the aqueous cleavage of the Si-Si bond of SiH2(OH)-SiH3 (a cluster model of silicon) by water, 3 further explicit waters, in pure water, direct path with no adduct | DLPNO-CCSD(T)/CBS//B3LYP-D4 plus ωB97M-V/SMD solvation (remark: this method missed its lab check) | reactant-complex free energy at 25 °C, referenced to the free reactants: 16.4 kJ mol⁻¹ | first-step activation free energy measured from the separated reactants (Si–O formation with Si–Si scission and H transfer, 25 °C): 114.3 kJ mol⁻¹ | G(intermediate) − G(separated reactants) at 25 °C (bond broken, new group on the center): 92.7 kJ mol⁻¹ | Gibbs free energy of the product complex relative to the separated reactants at 25 °C: -89.9 kJ mol⁻¹
aqueous cleavage of the Si-N bond of SiH-NH at a corner of the cage Si4(NH)6, whose other corners bear H (a cluster model of silicon nitride) by water, neat H₂O, associative path, 3 added explicit H₂O | r2SCAN-D4/SMD//B3LYP-D4 (remark: this method missed its lab check) | reactant-complex free energy at 25 °C, referenced to the free reactants: 5.9 kJ mol⁻¹ | Gibbs free energy difference ΔG at 25 °C of transition state 1 (Si-O formation accompanied by H transfer) with respect to the sum of the isolated reactants: 70.6 kJ mol⁻¹ | ΔG(separated reactants → intermediate adduct) at 25 °C: 27.2 kJ mol⁻¹ | ΔG$_{TS2}$ relative to the free reactants (Si-N breaking, T = 25 °C): 27.2 kJ mol⁻¹ | Gibbs free energy of the product complex relative to the separated reactants at 25 °C: -107.0 kJ mol⁻¹
aqueous cleavage of the Si-O bond of Si(CH3)2-O in the ring Si(CH3)2O(SiH2O)2 (a cluster model of a low-k organosilicate) by HF, 3 additional explicit water molecules, 1 M etchant, associative mechanism | ωB97M-V/C-PCM//B3LYP-D4 (remark: this method missed its lab check) | reactant-complex free energy at 25 °C, referenced to the free reactants: 34.7 kJ mol⁻¹ | ΔG(separated reactants → intermediate adduct) at 25 °C: 103.4 kJ mol⁻¹ | Gibbs free energy of the product complex relative to the separated reactants at 25 °C: 9.8 kJ mol⁻¹
cleavage of the Si–O bond of SiH$_3$-OH by HF in the presence of H$_3$O⁺ in water, microsolvated by 3 additional H2O, c(preassociated etchant) = 1 mol/L, associative path | LC-ωPBE-D3(BJ)/SMD//B3LYP-D4 (remark: this method missed its lab check) | reactant-complex free energy at 25 °C, referenced to the free reactants: 25.4 kJ mol⁻¹ | Gibbs activation energy ΔG‡ of TS1 measured from the separate reactants (3 H transfers with formation of the Si-F bond, 25 °C): 45.9 kJ mol⁻¹ | ΔG(separated reactants → intermediate adduct) at 25 °C: 9.3 kJ mol⁻¹ | relative Gibbs energy of TS2 (Si-O cleavage and H transfer, 25 °C, separated reactants = 0): 11.0 kJ mol⁻¹ | Gibbs free energy of the product complex relative to the separated reactants at 25 °C: 5.8 kJ mol⁻¹
the aqueous cleavage of the Si-O bond of Si(OH)2F-OSi(OH)3 (a cluster model of SiO2) by water (helped by NH4⁺), 3 further explicit waters, etchant at 1 mol/L, associative path | ωB97M-V/SMD//B3LYP-D4 (remark: this method missed its lab check) | reactant-complex free energy at 25 °C, referenced to the free reactants: 8.2 kJ mol⁻¹ | free energy of the Si–O bond-forming transition state TS1 relative to the isolated reactants at 25 °C: 42.4 kJ mol⁻¹ | free energy of intermediate 1 (adduct) at 25 °C with respect to the separated reactants: 36.2 kJ mol⁻¹ | Gibbs free energy of the second transition state (H transfer) relative to the separated reactants at 25 °C: 60.5 kJ mol⁻¹ | G$_{rel}$ of intermediate 2 (adduct, 25 °C, reference: reactants at infinite separation): 53.8 kJ mol⁻¹ | ΔG‡ for H transfer via TS3 measured from the separated reactants at 25 °C: 60.0 kJ mol⁻¹
Si–N bond cleavage by HF$_2$⁻ at Si(OH)$_2$-NH in the Si(OH)$_2$NH(SiH$_2$NH)$_3$ ring (silicon nitride cluster model) in aqueous solution, 3 additional explicit water molecules, 1 M etchant, associative mechanism | r2SCAN-D4/SMD//B3LYP-D4 (remark: this method missed its lab check) | reactant-complex free energy at 25 °C, referenced to the free reactants: 7.8 kJ mol⁻¹ | free energy of the Si–F bond-forming transition state TS1 relative to the isolated reactants at 25 °C: 34.7 kJ mol⁻¹ | free energy of intermediate 1 (adduct) at 25 °C with respect to the separated reactants: 20.8 kJ mol⁻¹ | Gibbs free energy of TS2 (2 H transfers) relative to the separated reactants at 25 °C: 39.4 kJ mol⁻¹ | G$_{rel}$ of intermediate 2 (adduct, 25 °C, reference: reactants at infinite separation): 9.7 kJ mol⁻¹ | ΔG(separated reactants → adduct IM3) at 25 °C: 12.6 kJ mol⁻¹
wet-etch step in which HF in water breaks the Si-O bond of the SiO$_2$ cluster model SiF$_3$-OSi(OH)F$_2$, 3 additional explicit water molecules, 1 M etchant, associative mechanism | PBE0-D3(BJ)/SMD//B3LYP-D4 (remark: this method missed its lab check) | reactant-complex free energy at 25 °C, referenced to the free reactants: 19.3 kJ mol⁻¹ | Gibbs free energy difference ΔG at 25 °C of transition state 1 (Si-F formation accompanied by H transfer) with respect to the sum of the isolated reactants: 23.6 kJ mol⁻¹ | free energy of intermediate 1 (adduct) at 25 °C with respect to the separated reactants: -9.9 kJ mol⁻¹ | Gibbs free energy of TS2 (Si–O bond formation) relative to the separated reactants at 25 °C: 13.5 kJ mol⁻¹ | G$_{rel}$ of intermediate 2 (adduct, 25 °C, reference: reactants at infinite separation): 14.4 kJ mol⁻¹ | ΔG(separated reactants → adduct IM3) at 25 °C: 2.5 kJ mol⁻¹
aqueous cleavage of the Sn-O bond of Sn(CH3)(OH)2-OSn(OH)2CH3 (a cluster model of a tin-oxo resist) by oxalic acid, 3 additional explicit H₂O, etchant at 1 mol L⁻¹, path starting with binding of the new group at the metal center | LC-ωPBE-D3(BJ)/SMD//B3LYP-D4 (remark: this method missed its lab check; includes the metal's uptake of water; the metal may hold too few waters; forms with a further bridge, which can be much lower, were left out) | reactant-complex free energy at 25 °C, referenced to the free reactants: -21.5 kJ mol⁻¹ | G$_{rel}$ of the 1st intermediate (intact bond, new metal-bound group other than H2O, T = 25 °C, referenced to separated reactants): -23.4 kJ mol⁻¹ | Gibbs free energy of TS2 (Sn–O bond formation) relative to the separated reactants at 25 °C: -9.2 kJ mol⁻¹ | G$_{rel}$ of intermediate 2 after coordination of a new non-water ligand to the metal and before bond cleavage (25 °C, reference: separated reactants): -66.2 kJ mol⁻¹ | Gibbs energy ΔG of transition state 3 (involving 2 hydrogen transfers) at 25 °C referenced to the reactants at infinite separation: -49.6 kJ mol⁻¹ | free-energy change from the separated reactants to the third intermediate at 25 °C (scissile bond intact, incoming non-water group coordinated to the metal): -70.0 kJ mol⁻¹
the aqueous cleavage of the Si-Si bond of SiH3-SiH3 (a cluster model of silicon) by HF2⁻, 3 further explicit waters, etchant at 1 mol/L, associative path | PBE0-D3(BJ)/SMD//B3LYP-D4 (remark: this method missed its lab check) | reactant-complex free energy at 25 °C, referenced to the free reactants: 27.8 kJ mol⁻¹ | Gibbs activation energy ΔG‡ of TS1 measured from the separate reactants (2 H transfers with formation of the Si-F bond, 25 °C): 67.5 kJ mol⁻¹ | free energy of intermediate 1 (adduct) at 25 °C with respect to the separated reactants: 60.9 kJ mol⁻¹ | second-intermediate free energy referenced to the free reactants (bond broken, entering group bonded to the centre, 25 °C): 100.3 kJ mol⁻¹ | G(Int3) − G(separated reactants) at 25 °C (Int3: bond cleaved, new group on the centre): 96.6 kJ mol⁻¹ | Gibbs free energy of the product complex relative to the separated reactants at 25 °C: -51.1 kJ mol⁻¹
the aqueous cleavage of the Ge-H bond of GeH(SiH3)(OH)-H (a cluster model of SiGe) by F⁻, 3 further explicit waters, etchant at 1 mol/L, associative path | LC-ωPBE-D3(BJ)/SMD//B3LYP-D4 (remark: this method missed its lab check) | reactant-complex free energy at 25 °C, referenced to the free reactants: 29.0 kJ mol⁻¹ | free energy of intermediate 1 (adduct) at 25 °C with respect to the separated reactants: 50.3 kJ mol⁻¹ | second-intermediate free energy referenced to the free reactants (bond broken, entering group bonded to the centre, 25 °C): 150.3 kJ mol⁻¹ | ΔG‡ for H transfer via TS3 measured from the separated reactants at 25 °C: 151.0 kJ mol⁻¹ | Gibbs free energy of the product complex relative to the separated reactants at 25 °C: 37.1 kJ mol⁻¹
the aqueous cleavage of the Si-C bond of Si(CH2SiH3)F2-CH2SiH3 (a cluster model of SiC or SiCO) by water, 3 further explicit waters, in pure water, direct path with no adduct | r2SCAN-D4/SMD//B3LYP-D4 (remark: this method missed its lab check) | reactant-complex free energy at 25 °C, referenced to the free reactants: 23.9 kJ mol⁻¹ | Gibbs energy of the transition state relative to the separated reactants (Si-O forms, Si-C breaks and 4 H transfers, 25 °C): 152.3 kJ/mol | Gibbs free energy of the product complex relative to the separated reactants at 25 °C: -71.9 kJ mol⁻¹
H$_3$O⁺-assisted cleavage of the Si-N bond in SiH(NH$_2$)$_2$-NHSiH$_3$ (a model cluster for hydrogen-rich silicon nitride or polysilazane) by aqueous HF, microsolvated by 3 additional H2O, c(preassociated etchant) = 1 mol/L, associative path | r2SCAN-D4/SMD//B3LYP-D4 (remark: this method missed its lab check) | reactant-complex free energy at 25 °C, referenced to the free reactants: -27.0 kJ mol⁻¹ | Gibbs activation energy ΔG‡ of TS1 measured from the separate reactants (4 H transfers with formation of the Si-F bond, 25 °C): -18.1 kJ mol⁻¹ | free energy of intermediate 1 (adduct) at 25 °C with respect to the separated reactants: -100.5 kJ mol⁻¹ | Gibbs free energy of TS2 (Si–O bond formation) relative to the separated reactants at 25 °C: -82.2 kJ mol⁻¹ | G$_{rel}$ of intermediate 2 (adduct, 25 °C, reference: reactants at infinite separation): -102.7 kJ mol⁻¹ | Gibbs energy ΔG of transition state 3 (involving 3 hydrogen transfers) at 25 °C referenced to the reactants at infinite separation: -89.7 kJ mol⁻¹
the aqueous cleavage of the Ti-O bond of TiF3-OTi(OH)3 (a cluster model of TiO2) by F⁻, 3 further explicit waters, etchant at 1 mol/L, a path on which the metal first binds the new group | PBE0-D3(BJ)/SMD//B3LYP-D4 (remark: this method missed its lab check; includes the metal's uptake of water; the metal may hold too few waters; forms with a further bridge, which can be much lower, were left out) | reactant-complex free energy at 25 °C, referenced to the free reactants: -30.3 kJ mol⁻¹ | Gibbs free energy difference ΔG at 25 °C of transition state 1 (Ti-F formation accompanied by H transfer) with respect to the sum of the isolated reactants: -0.5 kJ mol⁻¹ | G$_{rel}$ of the 1st intermediate (intact bond, new metal-bound group other than H2O, T = 25 °C, referenced to separated reactants): -55.4 kJ mol⁻¹ | Gibbs free energy of TS2 (3 H transfers) relative to the separated reactants at 25 °C: -11.0 kJ mol⁻¹ | G$_{rel}$ of intermediate 2 after coordination of a new non-water ligand to the metal and before bond cleavage (25 °C, reference: separated reactants): -33.3 kJ mol⁻¹ | G$_{rel}$ of the 3rd TS (Ti-O bond-breaking step, T = 25 °C, zero at isolated reactants): -12.2 kJ mol⁻¹
Si-H bond cleavage in Si(GeH$_3$)(SiH$_3$)$_2$-H (SiGe cluster model) by aqueous HF, 3 additional explicit water molecules, 1 M etchant, associative mechanism | PBE0-D3(BJ)/SMD//B3LYP-D4 (remark: this method missed its lab check) | reactant-complex free energy at 25 °C, referenced to the free reactants: 29.8 kJ mol⁻¹ | ΔG(separated reactants → intermediate adduct) at 25 °C: 82.3 kJ mol⁻¹ | Gibbs free energy of TS2 (Si–H bond cleavage with H transfer) relative to the separated reactants at 25 °C: 84.1 kJ mol⁻¹ | Gibbs free energy of the product complex relative to the separated reactants at 25 °C: -3.3 kJ mol⁻¹
the aqueous cleavage of the Ge-Ge bond of Ge(GeH3)(OH)2-GeH3 (a cluster model of germanium) by OH⁻, 3 further explicit waters, etchant at 1 mol/L, associative path | r2SCAN-D4/SMD//B3LYP-D4 (remark: this method missed its lab check) | reactant-complex free energy at 25 °C, referenced to the free reactants: 4.1 kJ mol⁻¹ | Gibbs free energy difference ΔG at 25 °C of transition state 1 (Ge-O formation accompanied by H transfer) with respect to the sum of the isolated reactants: 32.9 kJ mol⁻¹ | free energy of intermediate 1 (adduct) at 25 °C with respect to the separated reactants: 24.6 kJ mol⁻¹ | Gibbs free energy of TS2 (Ge–Ge bond cleavage) relative to the separated reactants at 25 °C: 55.6 kJ mol⁻¹ | second-intermediate free energy referenced to the free reactants (bond broken, entering group bonded to the centre, 25 °C): 43.1 kJ mol⁻¹ | ΔG‡ for H transfer via TS3 measured from the separated reactants at 25 °C: 56.6 kJ mol⁻¹
acid hydrolysis of the Si-O bond in the silicon oxynitride cluster model SiF$_3$-OSi(NH$_2$)$_3$ by aqueous H$_3$O⁺, 3 additional explicit water molecules, 1 M etchant, associative mechanism | PBE0-D3(BJ)/SMD//B3LYP-D4 (remark: this method missed its lab check) | reactant-complex free energy at 25 °C, referenced to the free reactants: -7.0 kJ mol⁻¹ | free energy of intermediate 1 (adduct) at 25 °C with respect to the separated reactants: -15.1 kJ mol⁻¹ | G$_{rel}$ of intermediate 2 (adduct, 25 °C, reference: reactants at infinite separation): -29.6 kJ mol⁻¹ | ΔG‡ for H transfer via TS3 measured from the separated reactants at 25 °C: -1.2 kJ mol⁻¹ | ΔG(separated reactants → adduct IM3) at 25 °C: 0.3 kJ mol⁻¹ | ΔG(TS4) vs. separated reactants (Si–O cleavage, 25 °C): 4.9 kJ mol⁻¹
aqueous-phase scission of the germanium–oxygen bond in GeCl$_3$-OGeH$_3$ (a molecular model for GeO$_2$) by the HF$_2$⁻ ion, 3 additional explicit water molecules, 1 M etchant, associative mechanism | r2SCAN-D4/SMD//B3LYP-D4 (remark: this method missed its lab check) | reactant-complex free energy at 25 °C, referenced to the free reactants: 29.6 kJ mol⁻¹ | free energy of intermediate 1 (adduct) at 25 °C with respect to the separated reactants: -3.4 kJ mol⁻¹ | Gibbs energy change from the separated reactants to transition state 2 (formation of the Ge–O bond accompanied by hydrogen transfer) at 25 °C: 11.3 kJ mol⁻¹ | G$_{rel}$ of intermediate 2 (adduct, 25 °C, reference: reactants at infinite separation): -13.0 kJ mol⁻¹ | Gibbs energy ΔG of transition state 3 (involving 2 hydrogen transfers) at 25 °C referenced to the reactants at infinite separation: -11.5 kJ mol⁻¹ | ΔG(separated reactants → adduct IM3) at 25 °C: -11.7 kJ mol⁻¹
aqueous-phase scission of the gallium–nitrogen bond in Ga(OH)$_2$(H$_2$O)-NH$_2$ (a molecular model for GaN) by the OH⁻ ion, explicit solvation by 3 extra waters, 1 molar etchant, hydrolytic mechanism | ωB97M-V/SMD//B3LYP-D4 (remark: this method missed its lab check; includes the metal's uptake of water; the metal may hold too few waters) | reactant-complex free energy at 25 °C, referenced to the free reactants: -5.3 kJ mol⁻¹ | Gibbs free energy of activation for Ga–N bond cleavage at 25 °C relative to the separated reactants: -1.2 kJ mol⁻¹ | Gibbs free energy of the product complex relative to the separated reactants at 25 °C: -9.7 kJ mol⁻¹
Si-N bond breaking by F⁻(aq) in SiCN modeled as a Si(CH$_3$)$_2$(NH$_2$)-NHSiH$_3$ cluster, 3 additional explicit water molecules, 1 M etchant, associative mechanism | PBE0-D3(BJ)/SMD//B3LYP-D4 (remark: this method missed its lab check) | reactant-complex free energy at 25 °C, referenced to the free reactants: 19.5 kJ mol⁻¹ | free energy of the Si–F bond-forming transition state TS1 relative to the isolated reactants at 25 °C: 89.6 kJ mol⁻¹ | ΔG(separated reactants → intermediate adduct) at 25 °C: 82.1 kJ mol⁻¹ | relative Gibbs energy of TS2 (Si-N cleavage and H transfer, 25 °C, separated reactants = 0): 93.9 kJ mol⁻¹ | Gibbs free energy of the product complex relative to the separated reactants at 25 °C: 52.5 kJ mol⁻¹
Si–N bond cleavage by aqueous NH$_2$O⁻ in the silicon nitride cluster model Si(OH)$_3$-NH$_2$, 3 additional explicit water molecules, 1 M etchant, associative mechanism | DLPNO-CCSD(T)/CBS//B3LYP-D4 plus ωB97M-V/SMD solvation (remark: this method missed its lab check) | reactant-complex free energy at 25 °C, referenced to the free reactants: -21.3 kJ mol⁻¹ | free energy of the Si–O bond-forming transition state TS1 relative to the isolated reactants at 25 °C: 18.5 kJ mol⁻¹ | free energy of intermediate 1 (adduct) at 25 °C with respect to the separated reactants: 5.0 kJ mol⁻¹ | Gibbs free energy of the second transition state (H transfer) relative to the separated reactants at 25 °C: 22.8 kJ mol⁻¹ | G$_{rel}$ of intermediate 2 (adduct, 25 °C, reference: reactants at infinite separation): 4.6 kJ mol⁻¹ | ΔG‡ for H transfer via TS3 measured from the separated reactants at 25 °C: 6.6 kJ mol⁻¹
the aqueous cleavage of the Si-N bond of Si(NH2)(OH)2-NH2 (a cluster model of silicon nitride) by HF with H3O⁺, 3 further explicit waters, etchant at 1 mol/L, its parts already together, associative path | ωB97M-V/C-PCM//B3LYP-D4 (remark: this method missed its lab check) | reactant-complex free energy at 25 °C, referenced to the free reactants: -28.1 kJ mol⁻¹ | free energy of the Si–O bond-forming transition state TS1 relative to the isolated reactants at 25 °C: -21.0 kJ mol⁻¹ | free energy of intermediate 1 (adduct) at 25 °C with respect to the separated reactants: -45.2 kJ mol⁻¹ | Gibbs free energy of TS2 (2 H transfers) relative to the separated reactants at 25 °C: -31.0 kJ mol⁻¹ | G$_{rel}$ of intermediate 2 (adduct, 25 °C, reference: reactants at infinite separation): -94.8 kJ mol⁻¹ | ΔG of TS3 vs. separated reactants (Si-F bond forming, 3 H transfers, 25 °C): -52.4 kJ mol⁻¹
the aqueous cleavage of the Ge-Sn bond of GeH3-SnH3 (a cluster model of GeSn) by OH⁻, 3 further explicit waters, etchant at 1 mol/L, direct path with no adduct | r2SCAN-D4/SMD//B3LYP-D4 (remark: this method missed its lab check) | reactant-complex free energy at 25 °C, referenced to the free reactants: 30.2 kJ mol⁻¹ | free energy of activation for step 1 (Ge-Sn bond rupture with Ge-O bond formation) relative to the separate reactants at 25 °C: 67.5 kJ mol⁻¹ | G(intermediate) − G(separated reactants) at 25 °C (bond broken, new group on the center): 50.8 kJ mol⁻¹ | Gibbs free energy of the second transition state (H transfer) relative to the separated reactants at 25 °C: 88.9 kJ mol⁻¹ | Gibbs free energy of the product complex relative to the separated reactants at 25 °C: 44.1 kJ mol⁻¹
the aqueous cleavage of the Si-O bond of Si(OH)3-OSO2OH (a cluster model of SiO2 in sulfuric acid) by water, 3 further explicit waters, in pure water, associative path | LC-ωPBE-D3(BJ)/SMD//B3LYP-D4 (remark: this method missed its lab check) | reactant-complex free energy at 25 °C, referenced to the free reactants: -37.6 kJ mol⁻¹ | free energy of the Si–O bond-forming transition state TS1 relative to the isolated reactants at 25 °C: -16.7 kJ mol⁻¹ | ΔG(separated reactants → intermediate adduct) at 25 °C: -21.4 kJ mol⁻¹ | relative Gibbs energy of TS2 (Si-O cleavage and H transfer, 25 °C, separated reactants = 0): -1.9 kJ mol⁻¹ | Gibbs free energy of the product complex relative to the separated reactants at 25 °C: -46.0 kJ mol⁻¹
aqueous-phase scission of the silicon–oxygen bond in Si(OH)$_3$-OSiH$_3$ (a molecular model for SiO$_2$) by the OH⁻ ion, no further explicit waters, etchant at 1 mol/L, associative path | PBE0-D3(BJ)/SMD//B3LYP-D4 (remark: this method missed its lab check; with so few waters the separated reactants lie too high, so the etchant seems too reactive) | reactant-complex free energy at 25 °C, referenced to the free reactants: -56.0 kJ mol⁻¹ | free energy of the Si–O bond-forming transition state TS1 relative to the isolated reactants at 25 °C: 2.6 kJ mol⁻¹ | ΔG(separated reactants → intermediate adduct) at 25 °C: -42.5 kJ mol⁻¹ | ΔG$_{TS2}$ relative to the free reactants (Si-O breaking, T = 25 °C): -21.9 kJ mol⁻¹ | Gibbs free energy of the product complex relative to the separated reactants at 25 °C: -55.9 kJ mol⁻¹